With r²SCAN+rVV10, we obtain for RuO4 adsorbed on a full inhibitor layer of 1,2,4-triazole (bound by triazole → C2H3N3*; 3.8 per nm²), less one molecule per cell, on Ru (0001), bare (1.57 nm² of surface per supercell) a shortest distance from the molecule's O to the surface's Ru of 1.98 Å, a height of the precursor's Ru above the undisturbed layer's top heavy atom of 0.4 Å and a net Bader charge of the adsorbed molecule of -1.46 e.